{"formula": "K3SbO4", "sg": "P-43n", "case": "-3% biaxial strain in the (001) plane", "xc": "HSE06", "volume [Å³ per atom]": 20}